DFT results

Compound; Symmetry; Functional; ρ_calc [g/cm^3]; E_hull (compound itself excluded from the hull) [meV per atom]; Cohesion energy [eV per atom]; DOS(EF) [per eV per atom]
Cu3In2; #164; DFT-r2SCAN; 8.40; 45; 3.30; 0.23
Mn2Fe3Al4; #139; DFT-r2SCAN; 5.50; 55; 4.10; 0.53